First-principles data

compound	symmetry	case	method	E$_{vac}$ − E$_{F}$ [eV]
Mg$_{2}$TiRh$_{5}$B$_{2}$ (110)	P4/mbm	outermost layer 2 Rh, subsurface Mg$_{2}$Rh$_{2}$B$_{2}$	r2SCAN	4.0
MgMoN2	P63/mmc	(10-11) surface, ending in Mo over N	r2SCAN	4.1